Calculated properties

Within r²SCAN on HSE06 geometries, the V_O–V_Ge complex in alpha-quartz germania (charge +1, spin 1/2, about C1 symmetry, nucleus: O with 1 O at 1.45 Å and 1 Ge at 1.81 Å, part of the defect, 2.82 Å from the atom with the most spin) (remark: in a test radical the isotropic part was over 25% off the all-electron value) is found to have a ¹⁷O isotropic hyperfine coupling constant of -10.6 MHz and a ¹⁷O anisotropic HFCC A_aniso (A∥ = A_iso + 2A_aniso) of -4.91 MHz.
adsorbed cyclo-CH₂CH₂CHCHCH on the (100) surface of iridium was studied in RPBE//rev-vdW-DF2 (remark: the same calculation in rev-vdW-DF2 missed its lab check), where its formation energy relative to CH₄(g) and H₂(g) equals 5.09 eV.
Within PBEsol ΔSCF on r²SCAN+rVV10 geometries, an O atom (in C6H15HfO3; bonded to C and Hf; one of 3 alike) of the adsorbed product of the step O-H* + Hf(OEt)4 → O-Hf(OEt)3* + EtOH on α-cristobalite SiO2(101) with 4.9 single silanols per nm² (coverage 0.61 per nm²) (remark: not checked against measurements; the product may have lower forms) is found to have a core-level O 1s binding-energy shift (relative to O bonded to C and Hf in gaseous Hf(OEt)4, a mean over 4 such atoms) of 0.00 eV.
Antimony diffusing by the vacancy mechanism in iridium monosilicide in Pnma (on Si's site, paired with a vacancy of Si, axes b < a < c) was studied in PBEsol on r²SCAN geometries (remark: not checked against measurements), where its solute–vacancy binding energy (positive = attractive) equals 0.47 eV.
Ca on Al's site next to Si on Al's site in α-Al2O3 in R-3c (charge -2, C1 symmetry, local vibrational mode: the only one, mainly a stretch of O-Si) was studied in r²SCAN (remark: its lab check passed, but had no case like this), where its harmonic wavenumber ν̃ equals 940 1/cm, its harmonic frequency with the defect's ²⁸Si replaced by ³⁰Si equals 935 1/cm and its harmonic vibrational frequency with ¹⁸O substituted for ¹⁶O at an O site 1.66 Å from the defect Si atom equals 916 1/cm.
Within HSE06, interstitial H near the interface of ZrO2/SiO2 on Si(001) (2.7 Å into the amorphous SiO2 from interface 3, the second interface of SiO2 with ZrO2, bonded to 1 O at charge +1, bonded to 1 Si at charge -1, Fermi level at the VBM of Si, against H2 molecules) (remark: one site in one model; not converged with the cell's size; not checked against measurements) is found to have a defect formation energy in charge state -1 of 0.76 eV.
C-doped GaSb (F-43m, 5.5×10²⁰ cm⁻³, 3.12% of Ga sites substituted) (periodic array of neutral dopants, at the undoped r2SCAN+rVV10 lattice) was studied in r²SCAN (remark: not checked against measurements), where its theoretical band gap change due to dopant-induced lattice strain alone equals 0.095 eV.
atomic I adsorbed on Ru(0001) precovered with 1.3 PhEt per nm² (1.59 nm² cell, PhEt: ethylbenzene) was studied in optB88-vdW//rev-vdW-DF2 (remark: the same calculation in rev-vdW-DF2 missed its lab check on clean surfaces; the clean surface's cell may differ in width), where its weakening of adsorption relative to the clean surface (positive if weaker) equals 0.14 eV.